Calculated properties

## reaction Ta((CH3)3CN)(N(CH3)2)3(NH2)* + H* → Ta((CH3)3CN)(N(CH3)2)2(NH2)* + HN(CH3)2* on N-terminated ε-TaN(10-11)
rev-vdW-DF2 results
remark: this method missed its lab check; only an estimate, as no saddle converged; further bonds break past the saddle
activation energy relative to the separately adsorbed reactants: 1.98 eV